Calculated properties

Formula	Case	Method	Remark	O 1s binding energy shift without final-state effects, relative to the O average in the defect-free film [eV]	Initial-state ΔBE(O 1s) vs. the same atom without the defect [eV]
InGaZnO4 (amorphous, low density, 4.75 g/cm³)	O atom (bonded to 2 In and 1 Zn; 3.63 Å from the defect) at an O vacancy holding two H (charge +2; as one H on metal and a hydroxyl; the missing O was bonded to 1 In and 3 Zn; nearest metals Zn at 1.9 Å, In at 1.9 Å, Zn at 2.0 Å, Zn at 3.1 Å and Zn at 3.2 Å)	r2SCAN meta-GGA	not checked against measurements; a learned potential made the glass; without the cell's charged background, about 0.2 eV higher per unit of positive charge; with the core hole its sign may differ	-0.20	0.40